MoO2Cl adsorbed on Mo(110) with an Si precoverage of 16.9 nm⁻², surface cell area 1.12 nm² / rev-vdW-DF2 (remark: this method missed its lab check on clean surfaces; an adsorbed state may be short-lived) / adsorption energy difference from the bare surface (positive if weaker): 1.76 eV
atomic H adsorbed on Ru(0001) precovered with 5.0 H per nm², 1.59 nm² cell / optB88-vdW//rev-vdW-DF2 (remark: the same calculation in rev-vdW-DF2 missed its lab check on clean surfaces; the clean surface's cell may differ in width) / adsorption energy difference from the bare surface (positive if weaker): 0.03 eV
HCO adsorbed on Rh(111) precovered with 6.0 Cl per nm², 1.01 nm² cell / RPBE//rev-vdW-DF2 (remark: the same calculation in rev-vdW-DF2 missed its lab check on clean surfaces; an adsorbed state may be short-lived) / adsorption energy difference from the bare surface (positive if weaker): 0.38 eV